DFT results

At the DFT (PBEsol) level, the band of the Si-O stretch of O bonded to Ru and Si (mixed with the Si-O stretch of OH bonded to Si; one mode per cell) at the reacting site before the step O-H* + O-Ru(EtCp)* → (O)2Ru* + EtCpH (earlier: Ru(EtCp)(dmpd) binds at O-H and loses dmpd as Hdmpd; dmpd = 2,4-dimethylpentadienyl) on amorphous SiO2 with 4.1 OH per nm² (1.5 nm² cell) (remark: not checked against measurements; one small patch, and a learned potential made the glass) shows an IR intensity per cell with the field normal to the surface of 7.9 km/mol.